First-principles data

HSE gives orthorhombic Ba₃WN₃ (Cmcm, no. 63) a computed band-gap energy of 0.00 eV. SG4 predicts that trigonal LiCaLuF₆ (P3, no. 143) (+0.8% axial strain in the [11̄00] direction) (remark: doubtful) has a hole effective mass (harmonic mean over directions) of 9.041 m_e. GGA-PBEsol predicts that monoclinic Hf₄Zn₂Sn₅ (P2/m, no. 10) has an atomic volume of 20.6 A^3/atom. SevenNet-l3i5 (machine-learned potential) predicts that rhombohedral Ag₄Co₃IrTe₈ (R3̄m, no. 166) has an atomic volume of 26.1 A^3/atom. r²SCAN gives orthorhombic Nb₃Mo₂Ru (Cmmm, no. 65) an atomic volume of 16.4 A^3/atom. ωB97X predicts that monoclinic C₄H₁₀Cl₂N₁₀Zn (C2/c, no. 15) (ε_biax = +3.6% in the (001) plane, all other strains zero) has a computed lowest direct bandgap of 10.41 eV. r²SCAN predicts that tetragonal SrPt₂AlGe (P4/nmm, no. 129) (same cell size and shape as SrPt₂SnGe) has a mean density of states in a window of roughly ±0.2 eV centred on EF of 0.539 states/eV per atom. GGA-PBEsol predicts that MnAu2Ag6 (P-1) (-1% uniaxial strain along [100]) has a net spin moment of 0.47 μB/atom. DFT-LDA gives PdGeSi (P4/nmm) a computed band-gap energy of 0.00 eV. PET-OMAD-S (machine-learned potential) predicts that trigonal Mg₂Hf₄CN (P3̄m1, no. 164) (remark: without LO-TO splitting) has a highest Γ-point phonon frequency of 622 cm⁻¹. r²SCAN gives orthorhombic TaSi₂ (Pnma, no. 62) (same cell size and shape as MoSi₂) a mean density of states in a window of roughly ±0.4 eV centred on EF of 0.403 states/eV per atom. GGA-PBEsol gives Co6Pd2SiGe3 (P3m1) a mean density of states in a window of roughly ±0.4 eV centred on EF of 0.979 states/eV per atom, a near-EF spin polarization of -15.51 % and a largest on-site spin moment of 0.389 μ_B. r2SCAN+SOC gives tetragonal Cu₈Ga (I4/mmm, no. 139) an atomic volume of 11.8 A^3/atom. r²SCAN predicts that Magnéli phase Ti₉O₁₇ (ε_biax = +2% in the (010) plane, all other strains zero) has a mean nearest-neighbour distance of 1.911 Å, a minimum first-shell coordination distance d_min of O of 1.840 Å and a distance from O to its farthest first-shell neighbor of 2.205 Å. HISS gives monoclinic RbKMoCl₄Br₂ (C2, no. 5) (-1.2% axial strain in the [001] direction) a computed band-gap energy of 2.14 eV. SCAN+rVV10 gives NiW (Pm-3m) an E_form of 0.41 eV atom⁻¹.